Calculated properties

Formula & Symmetry & Case & experimental value & Theory & Remark & Result \\
\hline
Ge (germanium) & - & (001) surface plane, slab thickness 7.1 Å, H-passivated & - & r2SCAN+rVV10 & - & ionization potential (IP) 5.11 eV \\
trigonal ordered Mg$_{0.5}$Zn$_{0.5}$O & P3m1 & (11-20) surface plane, t$_{film}$ = 4.9 Å & - & PBEsol & - & nearest-neighbor distance averaged over all atoms 1.906 Å; height difference between the highest and lowest nuclei in the film 3.295 Å; shortest nearest-neighbor distance 1.865 Å \\
monoclinic Zn$_8$Se$_2$Te$_3$S$_3$ & Pm & - & - & Stillinger-Weber (force field) & - & S-wave velocity of the polycrystalline material 2.601 km/s; θ$_D$ from the mean sound velocity 301.1 K \\
monoclinic Pb$_6$SSe$_2$Te$_3$ & C2/m & - & - & PBEsol & doubtful & electron effective mass 0.12 mₑ \\
rhombohedral NaTiO$_2$ & R3m & neutral point defect v$_{Na}$, vs. pure elements, 28 atoms/cell & - & MACE-MPA-0 (machine-learned potential) & - & energy of formation -0.34 eV \\
trigonal Ag$_2$In$_3$ & P-3m1 & - & - & PBEsol & - & ΔE$_f$ 0.00 eV atom⁻¹ \\
Si (elemental silicon) & - & - & band gap = 1.14 eV (diamond) & HSE06 & - & calculated bandgap energy 1.17 eV \\
monoclinic PbGe$_2$SiO$_8$ & C2 & point defect N$_{O}$ (site 4 of 4), 6.25% N doping & - & RPBE & - & calculated widest gap in the density of states around E$_F$ 1.945 eV; calculated HOMO-LUMO gap 1.467 eV \\